Simulation summary

| compound | symmetry | functional | E_form [eV per atom] |
|---|---|---|---|
| IrPd3In4 | P4/mmm, #123 | r2SCAN | -0.46 |
| SrCaAu3 | Cmcm, #63 | r2SCAN | -0.82 |